First-principles data

HSE06 run on monoclinic HfO2, tellurium dopant on an oxygen site, O site type: 3 × Hf at mean 2.08 Å, spin polarization 1 μB at q = +3 and 0 μB at q = +2, metastable minimum used for q = +3 (remark: it has rearranged away from the named sites; one charge is never the lowest (negative U); such barriers missed their lab check, and real ones can be far lower) finished: classical electron trapping barrier from configuration-coordinate potential energy curves, defect charge +3 before capture = 2.10 eV, Marcus-theory energy barrier to electron capture, initial charge +3 = 2.11 eV